DFT results

oxidation of the In–P bond in the InP cluster model InCl2(H2O)-PH2 by Br2 in aqueous solution, 3 further explicit waters, etchant at 1 mol/L, multistep oxidation
functional: r2SCAN-D4/SMD//B3LYP-D4
remark: this method missed its lab check; the vibrations don't confirm a saddle; includes the metal's uptake of water; the metal may hold too few waters
free energy of the second transition state (In–P bond breaking) relative to the isolated reactants at 25 °C: -143.9 kJ/mol

aqueous conversion of [WO(O2)2(H2O)2] (distorted pentagonal bipyramidal, singlet, ligand bound by 4 O) to [WO(O2)2(H2O)] (pentagonal pyramidal, singlet, ligand bound by 4 O), balanced by liquid water; ligand, in any protonation state: peroxide
functional: r2SCAN-D4/SMD//B3LYP-D4 with no outer waters
remark: not checked against measurements
ΔG° at 25 °C: 15.9 kJ/mol

cubic nickel monoaluminide (NiAl) (Pm-3m), suspended 0.94 nm diameter [110]-oriented nanowire, 24 atoms per repeat, as Al12Ni12, 300 K, current along the wire
functional: RPBE on rescaled r2SCAN geometries
remark: not checked against measurements
conductance in the ballistic limit: 8.57 G₀
specific ballistic conductance G_b/A: 0.921 ×10¹⁵ S/m²
per-area ballistic conductance ratio (G/A)/(G/A)_bulk: 0.924
conductivity normalised by its bulk value at the same constant τ: 0.704

the reaction Ru(EtCp)(dmpd)* + O* → Ru(CH3C(CH2)CHC(CH2)CH2)(EtCp)* + OH* on Ru(10-15), dmpd: 2,4-dimethylpentadienyl
functional: RPBE//rev-vdW-DF2
remark: this method puts whole depositions too far uphill
surface reaction energy ΔE, each adsorbate in its own cell: -0.22 eV

elemental silicon (Si), substitutional B dopant next to a substitutional S dopant, charge 0, spin 1/2, about C3v symmetry, nucleus: Si with 4 Si at 2.35 to 2.38 Å, 3.79 Å from the atom with the most spin, mean of 6 alike
functional: hybrid DFT (HSE06)
remark: probably depends on the cell's size
net spin within the atom's Voronoi cell: 0.011 electrons
atomic s spin population ρ_s (PAW sphere): 0.001 electrons
integrated p spin density inside the atomic PAW sphere: 0.002 electrons

aqueous half-reaction [CoCl3(H2O)3] + e⁻ ⇌ [CoCl3(H2O)3]⁻
functional: r2SCAN-D4/SMD//B3LYP-D4 with no outer waters and a literature proton hydration energy
remark: the same calculation in ωB97M-V/SMD missed its lab check; the method's mean absolute error on like measurements is 0.26 V
standard reduction potential E° versus the standard hydrogen electrode: 1.06 V

amorphous phase of In-Ga-Zn-O with 2:1:1 cation stoichiometry, O atom (neighbours In at 2.11 Å (which has 4 O), In at 2.16 Å (5 O), In at 2.25 Å (6 O), In at 2.33 Å (6 O); 2.88 Å from the defect) at interstitial H (charge 0; as H on metal; nearest metals In at 1.9 Å, Ga at 2.5 Å, In at 3.0 Å, Zn at 3.2 Å and In at 3.3 Å)
functional: DFT (r2SCAN)
remark: a learned potential made the glass; the structure isn't a minimum in HSE06; this form is never the stable one in HSE06
isotropic hyperfine interaction constant of the ¹⁷O nucleus: -8.0 MHz
principal ¹⁷O HFCC (smallest in magnitude): 6.6 MHz
intermediate-magnitude principal value of the ¹⁷O hyperfine tensor: 6.9 MHz
largest-magnitude principal value of the ¹⁷O hyperfine tensor: -37.5 MHz

hafnon (hafnium(IV) silicate), interstitial Zn atom
functional: G₀W₀@r2SCAN + r2SCAN relaxation energies
remark: a lower state may be missing; the host's gap may be too narrow; the carriers probably lie mostly on the host's atoms; not converged with the cell's size; not checked against measurements
(0/2-) thermodynamic transition level above the valence band edge: 6.60 eV

amorphous phase of In-Ga-Zn-O with 1:3:6 cation stoichiometry, O atom (bonded to 1 Ga and 2 Zn; 2.96 Å from the defect) at an O vacancy holding one H (charge +1; as H on metal; the missing O was bonded to 1 Ga and 3 Zn; nearest metals Zn at 1.7 Å, Zn at 1.9 Å, Zn at 2.2 Å, Ga at 2.9 Å and Zn at 2.9 Å)
functional: LAK on r2SCAN geometries
remark: such values missed their lab check; a learned potential made the glass
electric quadrupole coupling constant C_Q of the O-17 nucleus: 5.15 MHz

gas-phase addition Mo((CH3)3CN)2(N(CH3)2)2 + H2O → Mo((CH3)3CNH)((CH3)3CN)(N(CH3)2)2(OH)
functional: transition-state theory with Eckart tunneling on ωB97M-V//ωB97X-D3(BJ)
remark: not checked against measurements; may be far slower at low pressure
log₁₀ of the second-order rate constant (cm³ molecule⁻¹ s⁻¹) in the infinite-pressure limit at 100 °C: -21.7
log₁₀ of the second-order rate constant (cm³ molecule⁻¹ s⁻¹) in the infinite-pressure limit at 200 °C: -20.3
log₁₀ of the second-order rate constant (cm³ molecule⁻¹ s⁻¹) in the infinite-pressure limit at 300 °C: -19.3
log₁₀ of the second-order rate constant (cm³ molecule⁻¹ s⁻¹) in the infinite-pressure limit at 400 °C: -18.5

third transition state in the aqueous cleavage of the In-O bond of In(OH)2(H2O)-OZn(OH)(H2O)2 (a cluster model of an oxide of In, Ga, Zn or Sn, such as IGZO or ITO) by HF, 3 further explicit waters, etchant at 1 mol/L, a path on which the metal first binds the new group; at this point: In-O breaks
functional: ωB97M-V/SMD//B3LYP-D4
In-O WBO (bond to leaving group): 0.05
q_IAO(central In): 1.65 e
IAO-derived partial atomic charge on the O being displaced: -0.85 e

aqueous-phase [Cd(HO2)(H2O)5]+, octahedral, singlet, ligand bound by 1 O, protonated at O; ligand, in any protonation state: peroxide
functional: B3LYP-D4/C-PCM with no outer waters
remark: a structure keeps a stray imaginary mode
largest harmonic wavenumber: 3831 cm-1

surface reaction SiH2N(CH3)2(a) → N(CH3)2(a) + SiH2(a) over Ni-terminated Ni2Si(100) (δ phase, axes b < a < c)
functional: rev-vdW-DF2
remark: this method missed its lab check
reaction barrier measured from the adsorbed reactant: 1.23 eV

(001)-oriented ferroelectric PbTiO3 film (P4mm) sandwiched between short-circuited cobalt-terminated CoAl(001) electrodes, 17 cation planes thick, ending in PbO, CsCl-type CoAl strained to fit the film, abrupt single-domain model
functional: spin-polarized r2SCAN+rVV10 on geometries relaxed without spin
remark: the same calculation in HSE06 missed its lab check; sensitive to spin; carriers spilled into the film in r2SCAN+rVV10, so barriers and fields reflect a pinned band edge, not the interface
n-type Schottky barrier with polarisation pointing away from the interface: 0.28 eV
Φ_n (P pointing toward the interface): -0.10 eV
p-type Schottky barrier with polarisation pointing away from the interface: 1.74 eV
depth of the valence-band maximum below the electrode Fermi level (P toward the interface): 2.12 eV

amorphous GaZnO_x (Ga/Zn = 5/1), Ga atom (bonded to 5 O; 3.56 Å from the defect) at an O vacancy holding one H (charge -1; as H on metal; the missing O was bonded to 2 Ga and 1 Zn; nearest metals Ga at 1.2 Å, Ga at 1.8 Å, Zn at 2.5 Å, Ga at 3.3 Å and Ga at 3.3 Å)
functional: DFT (r2SCAN)
remark: not checked against measurements; a learned potential made the glass; metals trap two of the electrons, and in HSE06 such forms are almost never as stable as charge +1; without the cell's charged background, about 0.2 eV higher per unit of positive charge; with the core hole its sign may differ
ΔE_B(Ga 1s, initial state) with respect to the pristine-film Ga average: -0.13 eV
Ga 1s binding energy shift in the initial-state approximation, relative to the same atom without the defect: -0.14 eV

the gas-phase dissociative ionization e⁻ + AuCl3 → AuCl2 + Cl⁺ + 2 e⁻
functional: PBE0-D3(BJ)//ωB97X-D3(BJ)
remark: not checked against measurements
0 K thermochemical limit for the reaction: 14.23 eV

antipolar o-Hf0.5Zr0.5O2 (Pbca) doped with 3.12 cat.% Ga and with F on 1.56% of the anion sites, stress-free, one quasi-random Zr16Hf15GaO63F cell
functional: r2SCAN+rVV10
remark: not checked against measurements
calculated band gap E_g (counting any defect levels): 4.45 eV

CH2NH(a) → CH2(a) + NH(a) on the copper (111) surface
functional: harmonic transition-state theory on rev-vdW-DF2
remark: this method missed its lab check on barriers
lg(k_fwd/s⁻¹) at 200 °C: -3.6
lg(k_fwd/s⁻¹) at 300 °C: -1.0
lg(k_fwd/s⁻¹) at 400 °C: 0.9
log10 of the reverse rate constant in s⁻¹ at 300 °C, per site at unit coverages: 6.2
log10 of the reactive uptake coefficient per gas-surface collision at T = 300 °C: -11.0

gas-phase insertion pathway from TiI4 + SiF2 to Ti(SiF2I)I3
functional: ωB97X-D3(BJ)
remark: the bond is only partly broken in the product
Hirshfeld charge on Ti in the product: 0.11 e
Hirshfeld charge on Si in the product: 0.34 e

antimony-doped Hf0.5Zr0.5O2 in the polar Pca2_1 phase, Sb on 12.5% of cation sites with compensating V_O on 3.12% of O sites, stress-free, one quasi-random Hf14Zr14Sb4O62 cell, uniform polarization reversal through the tetragonal structure
functional: DFT (PBEsol)
remark: the same calculation in r2SCAN+rVV10 missed its lab check; real films switch at far lower fields
forward intrinsic coercive field (maximum-slope estimate from the switching path): 15.0 MV/cm
intrinsic switching field from the maximum slope of the energy path, backward: 8.6 MV/cm

beta-trisilicon tetranitride, N-site Sb, in its lowest form at each charge
functional: hybrid DFT (HSE06)
remark: not checked against measurements
algebraically smallest eigenvalue of P_ij, the elastic dipole tensor, in the -2 charge state with E_F at the valence-band edge (positive if the crystal expands): 7.4 eV
middle eigenvalue of the elastic dipole tensor, charge state -2, E_F at the valence band maximum (positive for lattice expansion): 26.1 eV
maximum principal elastic dipole, charge -2, E_F − E_VBM = 0 (positive for expansion): 36.6 eV

gas-phase dissociative electron attachment e⁻ + AlCl3(NHMe2) → AlCl2(NHMe2)⁻ + Cl
functional: r2SCAN-D4//ωB97X-D3(BJ)
remark: not checked against measurements
0 K thermochemical limit for the reaction: 4.18 eV

baddeleyite-type hafnium(IV) oxide, interstitial N atom, net spin 0 μB at charge -1 and 1 μB at charge -2
functional: DFT (r2SCAN)
remark: one charge is never the lowest (negative U); one vibration describes it poorly; the host also self-traps holes; such values missed their lab check
luminescence band width at 0 K for capture of a hole by the defect with charge -2: 0.51 eV

the aqueous cleavage of the Si-Si bond of Si(OH)F-Si on an edge of a ten-atom cage cut from silicon and capped with H, as on a (100) face (a cluster model of silicon) by water, 3 further explicit waters, in pure water, direct path with no adduct
functional: r2SCAN-D4/SMD//B3LYP-D4
remark: this method missed its lab check
free energy of activation ΔG_act (25 °C, max. rise from reactants or any prior minimum): 68.3 kJ/mol
log10 of the reaction rate per bond in 1/s from the Eyring equation for pure water at 25 °C: 0.8

ion-pair production in the gas phase (e + SbCl2(NCO) → SbCl(NCO)⁺ + Cl⁻ + e)
functional: ωB97M-V//ωB97X-D3(BJ)
remark: not checked against measurements
0 K thermochemical limit for the reaction: 7.94 eV

gas-phase reaction e + WCl2 → WCl + Cl⁺ + 2e
functional: CCSD(T)//ωB97X-D3(BJ)
remark: not checked against measurements; a ground state's spin is unsure
0 K thermochemical limit for the reaction: 17.38 eV

exchange reaction CuCl(g) + AlH(CH3)2(g) → CuH(g) + Al(CH3)2Cl(g)
functional: transition-state theory with Eckart tunneling on ωB97M-V//ωB97X-D3(BJ)
remark: not checked against measurements; in ωB97M-V at 300 °C it's limited by collisions, so only an upper bound; overstated, as the saddle lies below the reactants; the pair may be trapped as a complex
log₁₀ of the second-order rate constant (cm³ molecule⁻¹ s⁻¹) in the infinite-pressure limit at 100 °C: -9.4
log₁₀ of the second-order rate constant (cm³ molecule⁻¹ s⁻¹) in the infinite-pressure limit at 200 °C: -9.4
log₁₀ of the second-order rate constant (cm³ molecule⁻¹ s⁻¹) in the infinite-pressure limit at 300 °C: -9.3
log₁₀ of the second-order rate constant (cm³ molecule⁻¹ s⁻¹) in the infinite-pressure limit at 400 °C: -9.3

Si-for-Zr substitution at the (100)-plane 180° ferroelectric domain wall in o-phase (Pca2_1) ZrO2, with the tetragonal pattern reversed and the polar layers in register, charge 0, defect at (0, 0, 0) of the non-polar parent's cell, one defect per 51 Å² of wall
functional: LDA on r2SCAN+rVV10 geometries
remark: not checked against measurements; the defect partly reverses its neighbours; the two domains differ here, though by symmetry they shouldn't
absolute value of the defect energy difference between the two domains: 0.026 eV

gaseous NiCl, name: nickel monochloride
functional: ωB97M-V//ωB97X-D3(BJ)
remark: a ground state's spin is unsure
Ni 4s contribution to the orbital occupied by the extra electron at the optimized anion geometry: 70 %
Cl 3p contribution to the orbital occupied by the extra electron at the optimized anion geometry: 10 %
weight of the relaxed anion's excess-electron orbital outside the span of the occupied free-atom shells: 16 %
rms radius of the anion orbital holding the extra electron after geometry relaxation: 2.1 Å

clean C54-TiSi2(001) slab, O atom (bonded to 2 Si and Ti of the surface) of reacted O2 (split into 2 × O (on Si and Ti)), coverage 0.64 per nm²
functional: r2SCAN ΔSCF on r2SCAN+rVV10 geometries
remark: its lab check passed, but had no case like this; the thin slab distorts; the surface is metastable, as it has a lower form; other products may be lower
binding energy of the O 1s photoemission line (zero at the Fermi level, calibrated using one measured line): 531.43 eV

germanium (100) surface, 2×1 dimer reconstruction, with one hydrogen atom on each dimer atom, reaction Ge-H* + Ge2H6 → Ge-GeH2(GeH3)* + H2, 1.28 nm² cell, gas at 10 Pa
functional: transition-state theory on HSE06-D3(BJ)//r2SCAN+rVV10
remark: r2SCAN+rVV10 missed its lab check on sticking probabilities; a lower path may exist
log10 of the site-normalised net rate (s⁻¹) at 150 °C, parallel reactions not considered: -14.2
log10 of the site-normalised net rate (s⁻¹) at 250 °C, parallel reactions not considered: -11.4
log10 of the site-normalised net rate (s⁻¹) at 350 °C, parallel reactions not considered: -9.5
log10 of the site-normalised net rate (s⁻¹) at 450 °C, parallel reactions not considered: -8.1

gaseous SnCl2(NEtMe), name: dichloro(ethylmethylamido)tin
functional: r2SCAN-D4//ωB97X-D3(BJ)
remark: not checked against measurements; the ion is at best metastable
adiabatic ionization potential: 8.03 eV